According to TM, TiCu2Al4 [R-3m] (on the lattice of TiPt2Al4) has a density of electronic states g(E) within roughly 0.2 eV on either side of the Fermi level of 0.377 states/eV per atom.
At the SOGGA11 level, Hf₃NbCN₂ [Imm2] (+0.5% uniaxial strain along [001]) shows a density of electronic states g(E) within roughly 0.2 eV on either side of the Fermi level of 0.418 states/eV per atom, a strain energy per atom of 0.307 meV per atom and a uniaxial stress (tension positive) of 1.851 GPa.
At the WC level, HfTaC2 [R-3m] shows a density of electronic states g(E) within roughly 0.2 eV on either side of the Fermi level of 0.285 states/eV per atom and a mean magnitude of the group velocity on the Fermi surface of 7.321 10⁵ m/s.
At the DFT-LDA level, Au4AgCuAl2 [R-3m] (+4.5% shear strain between [11-20] and [1-100]) shows a density of electronic states g(E) within roughly 0.2 eV on either side of the Fermi level of 0.258 states/eV per atom.
At the r2SCAN meta-GGA level, FeZn6 [Fm-3m] (+2% biaxial strain in the (111) plane) shows a density of electronic states g(E) within roughly 0.2 eV on either side of the Fermi level of 0.339 states/eV per atom, a spin polarisation of the electronic states near the Fermi level of -0.10 %, a strain energy per atom of 6.716 meV per atom and a ⟨σ∥⟩ (tension positive) of 3.297 GPa.
At the r2SCAN+D3(BJ) level, GaSe [F-43m] shows a density of electronic states g(E) within roughly 0.2 eV on either side of the Fermi level of 0.764 states/eV per atom, a mean magnitude of the group velocity on the Fermi surface of 4.148 10⁵ m/s and an energy per atom referenced to the I4/mmm structure of 269.2 meV per atom.
According to HSE06 hybrid DFT, Sr₃Tl [P4/mmm] (remark: doubtful) has a density of electronic states g(E) within roughly 0.2 eV on either side of the Fermi level of 0.546 states/eV per atom.
According to DFT (PBEsol), Ag₈Cu [C2/m] has a density of electronic states g(E) within roughly 0.2 eV on either side of the Fermi level of 0.246 states/eV per atom.
According to MS2, Hf6Ga2C [P4/mmm] has a density of electronic states g(E) within roughly 0.2 eV on either side of the Fermi level of 0.747 states/eV per atom.
At the HSE06 hybrid DFT level, Mn₆SiGeC₂ [I-42m] (+3% biaxial strain in the (001) plane) (remark: doubtful: it relaxed to a cell whose proportions differ from the given one's by over 8%) shows a density of electronic states g(E) within roughly 0.2 eV on either side of the Fermi level of 0.340 states/eV per atom, a spin polarisation of the electronic states near the Fermi level of -25.92 %, a maximum spin magnetic moment on a single atom of 3.951 μ_B, a strain energy per atom of 16.80 meV per atom and a ⟨σ∥⟩ (tension positive) of 5.926 GPa.
According to WC, trinickel aluminide (Ni₃Al) [Cmmm] has a density of electronic states g(E) within roughly 0.2 eV on either side of the Fermi level of 0.895 states/eV per atom.
At the DFT (PBEsol) level, NbCr₅ [Cmmm] shows a density of electronic states g(E) within roughly 0.2 eV on either side of the Fermi level of 0.635 states/eV per atom.